MgCoNi (Imma), (301) surface by r2SCAN → specific surface energy 1.9 J/m2
tetragonal hafnium dioxide by an optimally tuned hybrid (PBE-based) → short-range HFX fraction α_SR (tuned) 26.3 %, spread of the WF selected for tuning 1.15 Å²
tetragonal ordered Ca7Cd0.5Zn0.5O8 (P4/mmm) by HSE06 → calculated E_g (with SOC) 4.46 eV, density ρ 3.83 g/cc, ΔE vs. competing phases 25 meV atom⁻¹
orthorhombic Sc3Se4 (Cmmm) by r2SCAN → density ρ 4.69 g/cc, ΔE vs. competing phases -9 meV atom⁻¹, crystal binding energy relative to isolated atoms 5.13 eV atom⁻¹, total DOS at the Fermi energy 0.29 per eV per atom
monoclinic GeSiTe3 (C2/m) by r²SCAN+rVV10, without spin-orbit coupling, over all directions → electron effective mass 0.31 mₑ
trigonal PtSe2 (platinum(IV) selenide) (P-3m1) by HSE06 → calculated smallest direct band-gap energy E_g,dir 1.27 eV, calculated E_g (with SOC) 0.85 eV; vs expt.: PtSe2 (1T, P-3m1): band gap 0.62 eV (film, bilayer, scanning tunneling spectroscopy)
rhombohedral Sr6CaSn(BO3)6 (R-3) by Boltzmann equation in r²SCAN → relative coherence contribution to the lattice thermal conductivity at room temperature (BTE, r2SCAN) 24.74 %, ratio of largest to smallest principal lattice thermal conductivity at room temperature from the phonon Boltzmann equation at the r²SCAN level 1.22, smallest principal value of the lattice thermal conductivity tensor at room temperature calculated with the r²SCAN functional 1.57 W m-1 K-1, mean fractional phonon linewidth at room temperature from r²SCAN Boltzmann transport calculations 3.11 %, κ_l,avg (300 K, phonon BTE, r2SCAN) 1.68 W m-1 K-1
CaMgF4 (C2/c), (021) surface by r2SCAN → ionization potential 8.4 eV